Simulation summary

Crystal & Symmetry & Theory & Formation energy [eV atom⁻¹] \\
\hline
Co5Ce2B2 & R-3m & DFT-PBE & -0.44 \\